| Formula | Space group | Method | Shear modulus μ [GPa] | Young's modulus E [GPa] | Poisson coefficient | D_calc [g/cm3] | Incompressibility K [GPa] | Elastic anisotropy (universal index) |
|---|---|---|---|---|---|---|---|---|
| Ca₂Rh₂Ge | Fdd2 | r²SCAN | 27.4 | 73.0 | 0.33 | 5.70 | 72.5 | 0.10 |
| Ca₂Zn₃Ga | Cm | r²SCAN | 33.9 | 83.8 | 0.23 | 4.62 | 52.1 | 0.39 |
| CaGeF | R3̄m | r²SCAN | 43.9 | 108 | 0.23 | 3.98 | 66.7 | 0.10 |
| BaPtGa₆ | P4/mmm | r²SCAN | 36.9 | 95.0 | 0.29 | 7.72 | 74.5 | 0.10 |
| C₈H₉CuF₈N₄Sb | P4/nmm | r²SCAN+rVV10 | 9.7 | 26.9 | 0.38 | 2.64 | 34.7 | 6.9 |
| Hf₅ZrC₆ | C2/m | r²SCAN | 191 | 453 | 0.19 | 11.6 | 243 | 0.01 |
| Sr₂Au₃InAl₄ | P4̄m2 | r²SCAN | 33.2 | 87.0 | 0.31 | 7.51 | 76.0 | 0.34 |
| MgMn₆GaGe₅ | Cm | r²SCAN | 60.6 | 145 | 0.19 | 6.66 | 75.1 | 0.19 |
| ScTaFeRu | P4mm | r²SCAN | 95.7 | 243 | 0.27 | 10.3 | 174 | 0.32 |
| Rb₃Nb(O₂)₄ | I4̄2m | r²SCAN | 15.7 | 40.8 | 0.30 | 3.95 | 33.0 | 0.84 |
| Ba3InN | C2/m | r²SCAN+rVV10 | 8.1 | 21.5 | 0.33 | 5.10 | 20.8 | 4.5 |
| ordered LaGa₁.₅Al₂.₅ | Ibam | r²SCAN | 29.2 | 77.5 | 0.33 | 5.00 | 75.0 | 0.57 |
| TiTa₃Al₂C₂ | P3m1 | r²SCAN | 131 | 320 | 0.22 | 9.81 | 192 | 0.08 |
| Bi₃InTa₄O₁₆ | P1 | r²SCAN | 62.7 | 161 | 0.29 | 9.06 | 125 | 0.35 |
| Sr₃Pd₄Ge₄ | Immm | r²SCAN | 32.2 | 84.7 | 0.32 | 6.71 | 75.0 | 0.22 |
| Mg₉In₂Sn | P4/mmm | r²SCAN | 23.9 | 61.1 | 0.28 | 3.53 | 45.6 | 0.01 |